| Formula | Case | Method | Energy relative to the unstrained cell [meV/atom] | Mean in-plane stress, positive in tension [N/m] |
|---|---|---|---|---|
| MoTe2 | two-dimensional structure, both in-plane lattice constants changed by +1% | DFT-r2SCAN | 2.077 | 1.053 |